Calculated properties

Calculations on La3NiPt2ZnSn2 in #38 with DFT-r2SCAN yield a Sn 5p partial density of states at the Fermi level per eV per Sn atom of 0.59.
Calculations on Zr4RhZn3 in #123 with DFT-r2SCAN yield a Zr 4d partial density of states at the Fermi level per eV per Zr atom of 0.64, a Rh 4d partial density of states at the Fermi level per eV per Rh atom of 0.51 and a Zn 3d partial density of states at the Fermi level per eV per Zn atom of 0.009.
With r²SCAN+rVV10, we obtain for La6Si2SbTe3 in C2/m a Te 5p partial density of states at the Fermi level per eV per Te atom of 0.045.
Calculations on Ta2Pt9Al in #123 with DFT-r2SCAN yield a Ta 5d partial density of states at the Fermi level per eV per Ta atom of 1.43, a Pt 5d partial density of states at the Fermi level per eV per Pt atom of 0.28 and an Al 3p partial density of states at the Fermi level per eV per Al atom of 0.42.
Calculations on NbNi4Pt in #216 with DFT-r2SCAN yield a Nb 4d partial density of states at the Fermi level per eV per Nb atom of 0.43, a Ni 3d partial density of states at the Fermi level per eV per Ni atom of 0.54 and a Pt 5d partial density of states at the Fermi level per eV per Pt atom of 0.23.
With DFT-r2SCAN, we obtain for Au6In in #148 an Au 5d partial density of states at the Fermi level per eV per Au atom of 0.096, an In 5s partial density of states at the Fermi level per eV per In atom of 0.15 and an In 5p partial density of states at the Fermi level per eV per In atom of 0.40.
With DFT-r2SCAN, we obtain for Sc5ZnAl4 in #123 a Sc 3d partial density of states at the Fermi level per eV per Sc atom of 0.68, a Zn 3d partial density of states at the Fermi level per eV per Zn atom of 0.019 and an Al 3p partial density of states at the Fermi level per eV per Al atom of 0.13.
With DFT-r2SCAN, we obtain for ScNiPdIn in F-43m a Sc 3d partial density of states at the Fermi level per eV per Sc atom of 0.57, a Ni 3d partial density of states at the Fermi level per eV per Ni atom of 0.61, a Pd 4d partial density of states at the Fermi level per eV per Pd atom of 0.23, an In 5s partial density of states at the Fermi level per eV per In atom of 0.046 and an In 5p partial density of states at the Fermi level per eV per In atom of 0.48.